Computed values

Calculations on Lu2MgNi9 [R3m] with DFT-r2SCAN yield a spin polarization of the current (negative for minority spin) of 0.00 %, a ħω_p (minimum over directions) of 2.33 eV, a largest principal value of the plasma frequency tensor of 3.42 eV, a ρ0λ of 15.1 10⁻¹⁶ Ω m², a resistivity times electron mean free path along the axis where the product is smallest of 13.1 10⁻¹⁶ Ω m² and a ρλ figure of merit along the least favorable axis of 21.8 10⁻¹⁶ Ω m².
With DFT-r2SCAN, we obtain for CaYAl4 [F-43m] a spin polarization of the current (negative for minority spin) of 0.00 %, a ħω_p (minimum over directions) of 4.34 eV, a largest principal value of the plasma frequency tensor of 4.34 eV, a ρ0λ of 15.6 10⁻¹⁶ Ω m², a resistivity times electron mean free path along the axis where the product is smallest of 15.6 10⁻¹⁶ Ω m² and a ρλ figure of merit along the least favorable axis of 15.6 10⁻¹⁶ Ω m².